{"compound": "trigonal Ti2TaW3", "space_group": "#156", "method": "PET-OMAD-S (machine-learned potential)", "incompressibility [GPa]": 198}
{"compound": "InN", "system": "thin film exposing the (110) face, roughly 11 angstroms thick", "method": "HSE06@PBE", "calculated minimum direct energy gap [eV]": 0.921}
{"compound": "CdInGaSe4", "space_group": "P222", "method": "WC", "heat of formation [eV per atom]": -0.6}
{"compound": "C54 TiSi2 (0 1 0)", "space_group": "#70", "system": "6.1 Å thick", "method": "DFT-PBEsol", "surface formation energy [J m⁻²]": 2.1}
{"compound": "monoclinic NiNbO4", "space_group": "#13", "method": "DFT-r2SCAN", "total magnetic moment per atom [μB/atom]": 0.2}
{"compound": "rhombohedral Li2TaNbO6", "space_group": "#146", "system": "substitutional Hg impurity at the Li site (HgLi) (site 1 of 2), 1 in every 8 substituted", "method": "LAK", "total spin moment per cell [Bohr magnetons]": 0.990, "maximum site-projected spin moment [Bohr magnetons]": 0.228}
{"compound": "SiSn", "space_group": "Fm-3m", "method": "DFT-r2SCAN", "average volume per atom [Å³ per atom]": 22}
{"compound": "Ca2Y2CAs2", "space_group": "P-6m2", "method": "PET-OMat-S (machine-learned potential)", "heat of formation [eV per atom]": -0.7}
{"compound": "rock-salt MgSe (0 0 1)", "space_group": "#225", "system": "5.4 Å thick", "method": "HSE06@PBE", "calculated E_gap [eV]": 3.3, "lab value": "bulk MgSe (zinc blende, F-43m): band gap = 4.05 eV (300 K)"}
{"compound": "Zr3N4", "space_group": "I-43d", "system": "neutral N vacancy, 28-atom cell, N-rich", "method": "DFT-PBEsol", "defect formation energy [eV]": 3.8}
{"compound": "IrPdGe2", "space_group": "Pmc21", "system": "(010) surface, 18.6 Å film", "method": "DFT-r2SCAN", "average DOS within approximately ±0.2 eV of the Fermi level [states/eV per atom]": 0.198}
{"compound": "ScAlN2", "space_group": "R-3m", "system": "Ge substituting for Al, 1 in 7", "method": "DFT-PBE", "substitution energy E_sub [eV]": 3.8}
{"compound": "triclinic Sc2YInAl2N6", "space_group": "#1", "method": "DFT-PBE", "mean Y–neighbor distance (4 nearest neighbors) [Å]": 2.288}
{"compound": "orthorhombic TiIrSi2 (0 1 0)", "space_group": "#26", "system": "9.3 Å thick", "method": "vdW-DF-cx", "remark": "doubtful: it includes the strain energy of another functional's geometry", "surface formation energy [J m⁻²]": 2.1}
{"compound": "Nb (1 1 0)", "system": "13.9 Å thick", "method": "EAM (force field)", "surface formation energy [J m⁻²]": 2.0, "lab value": "Nb (Im-3m): mean surface energy = 2.1 J/m² (high temperature, near melting point)"}
{"compound": "monoclinic VMoH", "space_group": "#8", "method": "SevenNet-0 (machine-learned potential)", "remark": "without LO-TO splitting", "highest-frequency Γ mode without LO–TO splitting [cm⁻¹]": 1361}
{"compound": "Au6Cu", "space_group": "R-3m", "method": "DFT-r2SCAN", "remark": "doubtful: it includes the strain energy of another functional's geometry", "heat of formation [eV per atom]": 0.0}
{"compound": "trigonal NbWSe4", "space_group": "#164", "method": "r2SCAN+rVV10", "average DOS within approximately ±0.4 eV of the Fermi level [states/eV per atom]": 0.378}
{"compound": "behierite (BTaO4)", "system": "(1 1 0) face, 6.6 Å thick", "method": "SevenNet-0 (machine-learned potential)", "surface formation energy [J m⁻²]": 1.4}
{"compound": "monoclinic MoReS4", "space_group": "#6", "system": "two-dimensional (2D) nanosheet, layer number N = 1", "method": "r2SCAN+rVV10", "electron work function [eV]": 4.6}
{"compound": "alpha-Li3Sb (0001)", "system": "16.7 Å thick", "method": "DFT-PBE", "conduction band minimum below the vacuum level [eV]": 2.4, "lab value": "Li3Sb (hexagonal, P63/mmc): electron affinity = 2.9 eV (n-type)"}
{"compound": "monoclinic In2Ga4SeS5", "space_group": "#8", "method": "PBE+D3(BJ)", "average volume per atom [Å³ per atom]": 24}
{"compound": "cubic WMn2Sn (1 1 0)", "space_group": "#225", "system": "6.5 Å thick", "method": "DFT-PBE", "remark": "doubtful", "electron work function [eV]": 4.5}
{"compound": "rhombohedral ordered ZnS0.2Se0.8", "space_group": "#160", "method": "Stillinger-Weber (force field)", "average volume per atom [Å³ per atom]": 22}